[PBE0-D3(BJ)//ωB97X-D3(BJ)] the gas-phase dissociative ionization e⁻ + Fe(CO)4(PH3) → Fe(CO)3(PH3)⁺ + CO + 2 e⁻ (remark: not checked against measurements; the double hybrid and the other functionals disagree; a ground state's spin is unsure): 0 K thermochemical limit for the reaction = 8.27 eV
[PBE0-D3(BJ)//ωB97X-D3(BJ)] gas-phase dissociative electron attachment e⁻ + TiCl4(OMe2) → TiCl3(OMe2)⁻ + Cl (remark: not checked against measurements): 0 K thermochemical limit for the reaction = 1.65 eV
[B2GP-PLYP-D3(BJ)//ωB97X-D3(BJ)] the gas-phase dissociative electron attachment e⁻ + GeF2I2 → GeFI2 + F⁻ (remark: not checked against measurements): 0 K thermochemical limit for the reaction = 1.58 eV
[B2GP-PLYP-D3(BJ)//ωB97X-D3(BJ)] appearance of H⁺ from gaseous CoH(CO)2 under electron impact (co-products: Co(CO)2 + 2 e⁻) (remark: not checked against measurements; the double hybrid and the other functionals disagree; spin-contaminated): 0 K thermochemical limit for the reaction = 14.82 eV
[B2GP-PLYP-D3(BJ)//ωB97X-D3(BJ)] gas-phase dissociative ionization e⁻ + Ru(CO)2(CNMe) → Ru(CO)(CNMe) + CO⁺ + 2 e⁻, CNMe: methyl isocyanide (remark: not checked against measurements; a ground state's spin is unsure): 0 K thermochemical limit for the reaction = 15.96 eV
[r2SCAN-D4//ωB97X-D3(BJ)] electron attachment to an isolated HfCl3(NH2) molecule with dissociation into neutral HfCl3 and the NH2⁻ anion (remark: not checked against measurements): 0 K thermochemical limit for the reaction = 3.96 eV
[ωB97M-V//ωB97X-D3(BJ)] gas-phase dissociative ionization e⁻ + GaH2(NHMe) → GaH(NHMe) + H⁺ + 2 e⁻ (remark: not checked against measurements): 0 K thermochemical limit for the reaction = 16.93 eV
[ωB97M-V//ωB97X-D3(BJ)] appearance of Cl⁺ from gaseous ZnCl(O2CH) under electron impact (co-products: Zn(O2CH) + 2 e⁻) (remark: not checked against measurements): 0 K thermochemical limit for the reaction = 17.40 eV
[ωB97M-V//ωB97X-D3(BJ)] gas-phase ion-pair formation e⁻ + Ti(NH2)(NMe2) → Ti(NMe2)⁺ + NH2⁻ + e⁻ (remark: not checked against measurements; a structure keeps a stray imaginary mode): 0 K thermochemical limit for the reaction = 9.19 eV
[B2GP-PLYP-D3(BJ)//ωB97X-D3(BJ)] the gas-phase dissociative ionization e⁻ + Ru(allyl)I(CO) → Ru(allyl)(CO) + I⁺ + 2 e⁻ (remark: not checked against measurements; includes a large, rough spin-orbit shift): 0 K thermochemical limit for the reaction = 13.40 eV
[PBE0-D3(BJ)//ωB97X-D3(BJ)] gas-phase dissociative electron attachment e⁻ + AlMe2(OiPr) → AlMe(OiPr) + CH3⁻ (remark: not checked against measurements): 0 K thermochemical limit for the reaction = 3.45 eV
[B2GP-PLYP-D3(BJ)//ωB97X-D3(BJ)] polar dissociation of an isolated RuF3Cl molecule to RuF3⁺ and Cl⁻ by electron impact (remark: not checked against measurements; a ground state's spin is unsure): 0 K thermochemical limit for the reaction = 9.49 eV
[CCSD(T)//ωB97X-D3(BJ)] gas-phase dissociative ionization e⁻ + SnH(OMe) → Sn(OMe)⁺ + H + 2 e⁻ (remark: not checked against measurements): 0 K thermochemical limit for the reaction = 9.10 eV
[PBE0-D3(BJ)//ωB97X-D3(BJ)] gas-phase dissociative electron attachment e⁻ + BHEt2 → BEt2⁻ + H (remark: not checked against measurements): 0 K thermochemical limit for the reaction = 4.11 eV
[B2GP-PLYP-D3(BJ)//ωB97X-D3(BJ)] the gas-phase dissociative electron attachment e⁻ + CoFCl → CoF⁻ + Cl (remark: not checked against measurements): 0 K thermochemical limit for the reaction = 2.88 eV
[r2SCAN-D4//ωB97X-D3(BJ)] dissociative electron ionisation of isolated SO2I2 to SOI2⁺ + O + 2e⁻ (cation rearranged) (remark: not checked against measurements): 0 K thermochemical limit for the reaction = 13.21 eV
[B2GP-PLYP-D3(BJ)//ωB97X-D3(BJ)] gas-phase dissociative ionization e⁻ + SiCl2(OiPr) → SiCl2 + OiPr⁺ (rearranged) + 2 e⁻ (remark: not checked against measurements): 0 K thermochemical limit for the reaction = 8.81 eV
[B2GP-PLYP-D3(BJ)//ωB97X-D3(BJ)] appearance of H⁺ from gaseous GeH2I2 under electron impact (co-products: GeHI2 + 2 e⁻) (remark: not checked against measurements): 0 K thermochemical limit for the reaction = 16.72 eV
[PBE0-D3(BJ)//ωB97X-D3(BJ)] dissociative electron ionisation of an isolated RuBr2(CO)3 molecule into RuBr2(CO)2⁺, neutral CO and 2 outgoing electrons (remark: not checked against measurements; a ground state's spin is unsure): 0 K thermochemical limit for the reaction = 10.37 eV
[r2SCAN-D4//ωB97X-D3(BJ)] gas-phase dissociative electron attachment e⁻ + Hf(NMe2)(OH)2 → Hf(OH)2 + NMe2⁻ (remark: not checked against measurements): 0 K thermochemical limit for the reaction = 3.72 eV
[r2SCAN-D4//ωB97X-D3(BJ)] gas-phase dissociative ionization e⁻ + GeMe2(OMe)2 → GeMe(OMe)2⁺ + CH3 + 2 e⁻ (remark: not checked against measurements): 0 K thermochemical limit for the reaction = 9.81 eV
[PBE0-D3(BJ)//ωB97X-D3(BJ)] gas-phase dissociative electron attachment e⁻ + Hf(NMe2)2(OMe) → Hf(NMe2)(OMe)⁻ + NMe2 (remark: not checked against measurements): 0 K thermochemical limit for the reaction = 3.57 eV
[r2SCAN-D4//ωB97X-D3(BJ)] gas-phase ion-pair formation e⁻ + V(OMe)2 → V(OMe)⁺ + OCH3⁻ + e⁻ (remark: not checked against measurements): 0 K thermochemical limit for the reaction = 9.74 eV
[ωB97M-V//ωB97X-D3(BJ)] SH⁻ formation by electron impact on gas-phase H2S2 (ion-pair channel, with SH⁺ as co-product), parent molecule: disulfane (remark: not checked against measurements): 0 K thermochemical limit for the reaction = 10.84 eV
[PBE0-D3(BJ)//ωB97X-D3(BJ)] As⁺ + SH⁻ ion-pair channel in electron collisions with gas-phase As(SH) (remark: not checked against measurements; an atom's spin-orbit lowering may be too small): 0 K thermochemical limit for the reaction = 10.22 eV
[PBE0-D3(BJ)//ωB97X-D3(BJ)] gas-phase dissociative ionization e⁻ + SnCl3(SMe) → SnCl3 + SMe⁺ + 2 e⁻ (remark: not checked against measurements): 0 K thermochemical limit for the reaction = 11.78 eV
[r2SCAN-D4//ωB97X-D3(BJ)] electron attachment to an isolated Al(SH)2 molecule with dissociation into neutral Al(SH) and the SH⁻ anion (remark: not checked against measurements): 0 K thermochemical limit for the reaction = 0.36 eV
[ωB97M-V//ωB97X-D3(BJ)] gas-phase dissociative electron attachment e⁻ + Ge(dmamp) → Ge + dmamp⁻, dmamp: 1-dimethylamino-2-methyl-2-propoxo (remark: not checked against measurements; an atom's spin-orbit lowering may be too small): 0 K thermochemical limit for the reaction = 2.30 eV
[PBE0-D3(BJ)//ωB97X-D3(BJ)] appearance of H⁺ from gaseous RhH(OAc)2 under electron impact (co-products: Rh(OAc)2 + 2 e⁻) (remark: not checked against measurements): 0 K thermochemical limit for the reaction = 16.10 eV
[r2SCAN-D4//ωB97X-D3(BJ)] gas-phase ion-pair formation e⁻ + MnCp2 → MnCp⁺ + Cp⁻ + e⁻ (remark: not checked against measurements; a ground state's spin is unsure): 0 K thermochemical limit for the reaction = 8.09 eV
[ωB97M-V//ωB97X-D3(BJ)] polar dissociation of an isolated MnOBr molecule to MnO⁺ and Br⁻ by electron impact (remark: not checked against measurements; spin-contaminated): 0 K thermochemical limit for the reaction = 8.46 eV
[CCSD(T)//ωB97X-D3(BJ)] reaction SiH3OO(g) + e⁻ → SiH3O⁺(g, rearranged) + O⁻(g) + e⁻, parent molecule: silylperoxyl radical (remark: not checked against measurements): 0 K thermochemical limit for the reaction = 7.34 eV